Simulation summary

Q: What does r²SCAN+D3(BJ)-ATM give for C7H4I2Se [P2_1/m, no. 11]?
A: The lowest zone-center optical phonon frequency (negative if imaginary) is 16.18 cm-1.

Q: What does MACE-MPA-0 (machine-learned potential) give for AgAl2S4 [P-42m]?
A: The lowest zone-center optical phonon frequency (negative if imaginary) is 65.55 cm-1.

Task: estimate the MACE-MPA-0 (machine-learned potential) result for Li4SrGe3 [P4/mmm, no. 123].
Answer: lowest zone-center optical phonon frequency (negative if imaginary) 64.56 cm-1

Q: What does PBEsol give for RhLaSiP [P4/nmm, no. 129]?
A: The lowest zone-center optical phonon frequency (negative if imaginary) is 68.63 cm-1.

Task: estimate the PET-OMAD-S (machine-learned potential) result for Al7N3As3Sb [Imm2, no. 44].
Answer: lowest zone-center optical phonon frequency (negative if imaginary) 55.06 cm-1

Task: estimate the MACE-MPA-0 (machine-learned potential) result for PbHf2KS6 [C2/c, no. 15].
Answer: lowest zone-center optical phonon frequency (negative if imaginary) 38.40 cm-1

Task: estimate the GFN1-xTB (tight binding) result for AlGa4As5 [I-4, no. 82] (+1.5% biaxial strain in the (001) plane, other dimensions held).
Answer: lowest zone-center optical phonon frequency (negative if imaginary) 73.69 cm-1

Q: What does HSE06+D3(BJ) give for Ti2SiSbTe2 [P-4m2, no. 115]?
A: The lowest zone-center optical phonon frequency (negative if imaginary) is 101.9 cm-1.

Q: What does MACE-MPA-0+D3(BJ) (machine-learned potential) give for AgBiSeTe [R-3m, no. 166]?
A: The lowest zone-center optical phonon frequency (negative if imaginary) is 25.05 cm-1.

Task: estimate the SevenNet-l3i5 (machine-learned potential) result for Al4GaP2As3 [R3m, no. 160].
Answer: lowest zone-center optical phonon frequency (negative if imaginary) 48.75 cm-1

Task: estimate the LDA result for TlY3 [Pm-3m, no. 221] (+0.75% biaxial strain in the (111) plane).
Answer: lowest zone-center optical phonon frequency (negative if imaginary) 84.35 cm-1

Task: estimate the PBEsol result for NiHfSi2 [Pmn2_1, no. 31].
Answer: lowest zone-center optical phonon frequency (negative if imaginary) 90.26 cm-1

Task: estimate the PBEsol result for ZnCdSe2 [P3m1, no. 156] (-3.6% biaxial strain in the (0001) plane).
Answer: lowest zone-center optical phonon frequency (negative if imaginary) 38.06 cm-1

Q: What does PET-OMat-S (machine-learned potential) give for V2ZrS [Cmcm, no. 63]?
A: The lowest zone-center optical phonon frequency (negative if imaginary) is 135.4 cm-1.

Task: estimate the MACE-MPA-0 (machine-learned potential) result for Al4Ga2N3As3 [Cm, no. 8] (remark: doubtful: it relaxed to a cell whose proportions differ from the given one's by over 8%).
Answer: lowest zone-center optical phonon frequency (negative if imaginary) 60.83 cm-1

Q: What does PET-OMAD-S+D3(BJ) (machine-learned potential) give for PCl2 [P-1, no. 2]?
A: The lowest zone-center optical phonon frequency (negative if imaginary) is 68.78 cm-1.

Task: estimate the HSE06 result for UHg2 [P6/mmm] (remark: doubtful).
Answer: lowest zone-center optical phonon frequency (negative if imaginary) 50.87 cm-1

Task: estimate the PET-OMat-S (machine-learned potential) result for In2CS [P-4m2, no. 115].
Answer: lowest zone-center optical phonon frequency (negative if imaginary) 96.84 cm-1

Q: What does PBEsol give for Sc2YSi4 [Immm, no. 71]?
A: The lowest zone-center optical phonon frequency (negative if imaginary) is 116.9 cm-1.

Task: estimate the PET-OMat-S (machine-learned potential) result for ScLuC3N6 [Cm, no. 8].
Answer: lowest zone-center optical phonon frequency (negative if imaginary) 111.2 cm-1

Task: estimate the rVV10 result for carbon oxysulfide [R3m, no. 160] (at 3 GPa).
Answer: lowest zone-center optical phonon frequency (negative if imaginary) 153.7 cm-1

Task: estimate the PET-OMat-S (machine-learned potential) result for Heusler AlFeNi2.
Answer: lowest zone-center optical phonon frequency (negative if imaginary) 136.7 cm-1

Task: estimate the HSE12s result for NbRuFeIn [F-43m].
Answer: lowest zone-center optical phonon frequency (negative if imaginary) 191.9 cm-1

Q: What does HSE06 give for BaPbTi2O6 [Pmm2]?
A: The lowest zone-center optical phonon frequency (negative if imaginary) is -66.30 cm-1.

Q: What does PBEsol give for Tl2Al2Se3S [Pm]?
A: The lowest zone-center optical phonon frequency (negative if imaginary) is 24.26 cm-1, the onset energy of strong light absorption (abs. coeff. 10/μm) is 2.678 eV, the reflectivity R(λ = 589 nm) is 25.52 %, the index of refraction n for 589 nm light is 3.042, the imaginary refractive index (589 nm) is 0.000 and the imaginary refractive index (193 nm) is 1.831.

Task: estimate the LDA result for OsAc2KSe6 [Fm-3m, no. 225] (remark: doubtful).
Answer: lowest zone-center optical phonon frequency (negative if imaginary) -89.76 cm-1

Task: estimate the HSE06 result for Cu2Ti2GeSiSb2 [P-4m2, no. 115].
Answer: lowest zone-center optical phonon frequency (negative if imaginary) 86.34 cm-1

Task: estimate the PBEsol result for HfIn2MgO6 [R-3, no. 148].
Answer: lowest zone-center optical phonon frequency (negative if imaginary) 123.9 cm-1, direction-averaged optical dielectric constant 4.394, directionally averaged long-wavelength refractive index 2.096 and birefringence Δn (ne − no) 0.012

Q: What does MACE-MPA-0 (machine-learned potential) give for Ga5PtSc3 [P-62m, no. 189]?
A: The lowest zone-center optical phonon frequency (negative if imaginary) is 75.86 cm-1.

Q: What does r²SCAN+D3(BJ) give for C8H10ClN3O [P-1] (at 1.5 GPa)?
A: The lowest zone-center optical phonon frequency (negative if imaginary) is 55.01 cm-1.

Task: estimate the SevenNet-0 (machine-learned potential) result for Sr2Bi2O7 [C2/m].
Answer: lowest zone-center optical phonon frequency (negative if imaginary) 30.45 cm-1

Task: estimate the SevenNet-0 (machine-learned potential) result for W2NiAl3 [R-3m].
Answer: lowest zone-center optical phonon frequency (negative if imaginary) 73.61 cm-1